DFT results

Calculations on the reaction N-H* + MoCl5 → N-MoCl4* + HCl at a full inhibitor layer of 1,2,4-triazole (bound by triazole + NH2* → C2H2N3* + NH3; 3.4 per nm²) on non-crystalline Si3N4 with 4.3 surface NH2 and 4.3 surface NH per square nanometer (10 Pa gas pressure, 1.16 nm² cell) with transition-state theory on optB88-vdW//r2SCAN+rVV10 (remark: not checked against measurements; its edge-sharing tetrahedra may be unusually reactive; one patch of a glass that a learned potential made; the slab has a lower form; with estimated vibrations) yield a log10 of the rate constant of the reaction from the adsorbed state in s⁻¹ (400 °C) of -9.1.
With transition-state theory on rev-vdW-DF2//r2SCAN+rVV10, we obtain for the reaction [C3H7O]* + HfCp(NMe2)3 → NMe2* + [C3H7O]Hf(C5H5)(NMe2)2 (HfCp(NMe2)3 = (cyclopentadienyl)tris(dimethylamido)hafnium) at a full inhibitor layer of isopropanol (bound by iPrOH → C3H7O* + ½ H2; 3.8 per nm²) on clean Ru(0001) (10 Pa gas pressure, 1.57 nm² cell) (remark: not checked against measurements; an unconfirmed saddle; with estimated vibrations) a log10 of the rate constant of the reaction from the adsorbed state in s⁻¹ (250 °C) of -7.6.